First-principles data

| Compound | Space group | System | lab value | Functional | Remark | Result |
|---|---|---|---|---|---|---|
| MAX-phase Ti<sub>2</sub>CGe | - | ε<sub>biax</sub> = +0.5% in the (10-10) plane | - | HSE03 | - | volume per atom 13.2 Å3/atom |
| MoCu<sub>3</sub>Zn<sub>2</sub> | P4/mmm | - | - | OFR2 | doubtful: it includes the strain energy of another functional's geometry | E<sub>f</sub> 0.02 eV/atom |
| CsCaBrCl2 | P4/mbm | - | - | DFT-HSE06 | - | calculated bandgap energy 6.35 eV |
| CoPt<sub>3</sub>Si<sub>8</sub> | Pm-3m | - | - | DFT-PBEsol | - | volume per atom 15.0 Å3/atom |
| LiNiP | P4/nmm | - | - | DFT-r2SCAN | - | c-axis resistivity scaling figure of merit (ρ<sub>0λ</sub>) 14.41 10⁻¹⁶ Ω m² |
| Zn<sub>7</sub>S<sub>5</sub>Te<sub>2</sub> | R3m | - | - | Stillinger-Weber (force field) | - | lowest zone-center optical phonon frequency (negative if imaginary) 33.29 cm⁻¹ |
| D022 VPt3 | I4/mmm | +3% biaxial strain in the (100) plane, other dimensions held | - | MACE-MPA-0 (machine-learned potential) | - | lowest zone-center optical phonon frequency (negative if imaginary) 70.92 cm⁻¹ |
| Ba2SrW2O9 | R-3m | +1.12% shear strain between [1-100] and [0001] | - | PET-OMat-S (machine-learned potential) | - | strain energy 0.282 meV per atom; shear stress component 0.564 GPa |
| Pd3PtAg2S6 | P-3m1 | at 4 GPa | - | r2SCAN+SOC | - | volume per atom 17.6 Å3/atom |
| Sr3Ca3Pt3Ag2Au | C2 | +1.2% biaxial strain in the (100) plane | - | DFT-r2SCAN | - | volume per atom 26.7 Å3/atom |
| Rb<sub>2</sub>HfBr<sub>4</sub>I<sub>2</sub> | C2/m | - | - | PET-OMat-S (machine-learned potential) | - | volume per atom 41.2 Å3/atom |
| ordered Si<sub>0.5</sub>Ge<sub>0.25</sub>Sn<sub>0.25</sub> | P3m1 | under 0.5 GPa | - | DFT-HSE06 | doubtful | calculated bandgap energy 0.25 eV |
| BaSeBr | Immm | -1.5% uniaxial strain along [010] | - | GLLB-SC | - | calculated bandgap energy 2.94 eV |
| HfTi3Cu2 | P4mm | - | - | r2SCAN+SOC | - | volume per atom 16.0 Å3/atom |
| ordered MgSe<sub>0.75</sub>Te<sub>0.25</sub> | Cm | uniaxial [010] strain of -1% | - | PBEsol+D3(BJ)-ATM | - | one-third of the trace of the high-frequency dielectric tensor 5.027; static refractive index n(0) averaged over directions 2.242 |
| sulphur (S) | P3<sub>2</sub>21 | strained +2.4% in shear between [1-100] and [11-20] | unstrained S (native sulfur, Fddd): band gap = 2.6 eV (approximate) | PBEsol0 | - | calculated bandgap energy 4.03 eV |